Computed values

Crystal, Symmetry, Theory, Result
Cr4Pd, Fmmm, PET-OMat-S (machine-learned potential), E_f 0.1 eV atom⁻¹
BInZr3, Pm-3m, r2SCAN meta-GGA, E_f -0.5 eV atom⁻¹
AcNaSe3Sr2Te, Pm, HSE06 hybrid DFT, Γ-point frequency of the computational cell's topmost phonon branch 167.3 1/cm; excess enthalpy over a mechanical mixture of P2/m NaSr2AcTe4 and P2/m NaSr2AcSe4 3.713 meV per atom
Cl6K2S, C2/m, r2SCAN meta-GGA, E_f -1.2 eV atom⁻¹
TiV2S4Se2, P-3m1, vdW-DF2, E_f -1.0 eV atom⁻¹
SrCaAu2As2, Imm2, r2SCAN meta-GGA, Γ-point frequency of the computational cell's topmost phonon branch 207.5 1/cm
HfO4Sn, P2/c, HSE06 hybrid DFT, theoretical smallest valence-to-conduction band gap at the same k-point 5.225 eV
YPd6Ga, P4/mmm, r2SCAN meta-GGA, e-ph resistivity at room temperature (I ∥ ab) 30.52 uOhm cm; phonon-induced electrical resistivity in the c direction at room temperature 25.67 uOhm cm; total EPC strength λ 0.344; electronic mean free path at room temperature 8.854 nm